Task: estimate the PBEsol ΔSCF on r2SCAN+rVV10 geometries result for a surface Ru atom (bonded to 6 Al and 4 Ru, and to C and O of the adsorbate; 0.1 Å above the adsorbate-free surface's top heavy atom; one of 3 alike) beside intact adsorbed Mo(CO)6 on clean RuAl(110) (θ = 1.00 nm⁻²) (remark: its lab check passed, but had no case like this; at best metastable, as a reacted form is lower).
Answer: Ru 3d5/2 binding energy shift relative to the substrate peak 0.27 eV